Q: What does r2SCAN on HSE06 geometries give for As incorporated on the O sublattice in monoclinic gallia (charge 0, spin 1/2, on the O site with 3 Ga at a mean 1.91 Å, about Cs symmetry, nucleus: Ga with 6 O at 1.94 to 2.09 Å, 4.46 Å from the atom with the most spin, mean of 2 alike) (remark: this charge is never the stable one; the isotropic part lacks core polarization; in a test radical the isotropic part was over 25% off the all-electron value)?
A: The A_iso(⁶⁹Ga) is 29.1 MHz and the ⁶⁹Ga anisotropic hyperfine parameter b (A∥ = a + 2b) is 2.30 MHz.

Task: estimate the PBEsol on HSE06 geometries result for Mn incorporated on the Ga sublattice in InGaZnO₄ (IGZO) in #10 (Ga and Zn ordered in rows, charge +2, spin 1, about Cs symmetry, nucleus: Ga with 5 O at 1.85 to 2.09 Å, 3.35 Å from the atom with the most spin, mean of 2 alike) (remark: the isotropic part lacks core polarization).
Answer: A_iso(⁶⁹Ga) 8.62 MHz and ⁶⁹Ga anisotropic hyperfine parameter b (A∥ = a + 2b) 0.49 MHz

Task: estimate the PBEsol on HSE06 geometries result for the H-P pair (Hᵢ–P(N)) in hexagonal gallium(III) nitride (charge 0, spin 1/2, about Cs symmetry, nucleus: Ga with 4 N at 1.95 to 1.97 Å and 1 H at 2.22 Å, 2.22 Å from the atom with the most spin, mean of 2 alike) (remark: this charge is never the stable one; the isotropic part lacks core polarization).
Answer: A_iso(⁶⁹Ga) -21.1 MHz and ⁶⁹Ga anisotropic hyperfine parameter b (A∥ = a + 2b) 5.79 MHz